Computed values

## Co15Ti8Si8 [F-43m]
r2SCAN results
mean atomic volume: 12 A^3/atom